gaseous WCl5(NMe3), name: pentachloro(trimethylamine)tungsten by ωB97M-V without VV10//ωB97X-D3(BJ) → total dipole moment 5.85 D
gaseous Mo(CH3C(CH2)(CH3)N)((CH3)3CN)Cl2 by ωB97X-D3(BJ) (remark: a species has a lower, rearranged form) → permanent dipole moment 5.01 D
gaseous Pb(C9H16NS2)2 (C9H16NS2 has SMILES CCN(C(=S)[S-])C1CCCCC1), from the crystal with space group P-1, 2 formula units per primitive cell by rev-vdW-DF2 → total dipole moment 5.25 D, lowest ω_harm 13 cm-1, mean Pb-S bond length 2.790 Å
gaseous LaCl3(NMe3), name: trichloro(trimethylamine)lanthanum by ωB97M-V without VV10//ωB97X-D3(BJ) → total dipole moment 4.54 D
gaseous Cr(C7H8)(C7H5N) (C7H8 has SMILES Cc1ccccc1, C7H5N has SMILES N#Cc1ccccc1), from the crystal with space group Pbca, 8 formula units per primitive cell by rev-vdW-DF2 → total dipole moment 4.82 D, lowest ω_harm 33 cm-1, mean Cr-C bond length 2.139 Å
gaseous ScEt2(NH2), name: amidodiethylscandium by ωB97M-V without VV10//ωB97X-D3(BJ) → total dipole moment 1.42 D
gaseous RuH3(SiHCl2)(PF3)3 by ωB97X-D3(BJ) → permanent dipole moment 3.26 D
gaseous Ta(GeH2Br)Br4 by ωB97X-D3(BJ) → permanent dipole moment 1.98 D